formula & symmetry & system & theory & result \\
\hline
BaCa2Si3O9 & P-1 & - & HSE06 & lattice thermal conductivity along a at 300 K by the Boltzmann equation in HSE06 2.24 W/(m K); lattice thermal conductivity along b at 300 K by the Boltzmann equation in HSE06 1.91 W/(m K); lattice thermal conductivity along c at 300 K by the Boltzmann equation in HSE06 1.93 W/(m K); free path beyond which half of the heat is carried at 300 K by the Boltzmann equation in HSE06 18.3 nm; mean lattice thermal conductivity with one isotope of each element at 300 K by the Boltzmann equation in HSE06 2.04 W/(m K); share of the heat-carrying phonons' scattering that is by four-phonon collisions at 300 K by the Boltzmann equation in HSE06 10.0 % \\
Na2ZnSiO4 & Pc & temperature: 300 & r2SCAN & lattice thermal conductivity in its best direction at 300 K by the Boltzmann equation in r2SCAN 6.66 W/(m K); mean lattice thermal conductivity with one isotope of each element at 300 K by the Boltzmann equation in r2SCAN 5.34 W/(m K); share of the heat-carrying phonons' scattering that is by four-phonon collisions at 300 K by the Boltzmann equation in r2SCAN 11.7 %; free path beyond which half of the heat is carried at 300 K by the Boltzmann equation in r2SCAN 56.5 nm; lattice thermal conductivity along a at 300 K by the Boltzmann equation in r2SCAN 5.14 W/(m K); lattice thermal conductivity along b at 300 K by the Boltzmann equation in r2SCAN 4.15 W/(m K) \\